compound; system; functional; remark; energy relative to 0.5 rock-salt CaO + 0.5 rock-salt SrO [meV per formula unit]
Sr-substituted rocksalt CaO (8 Sr_Ca per 16-f.u. cell); 1 SQS cell, stress = 0; r2SCAN+rVV10; not checked against measurements; 71.8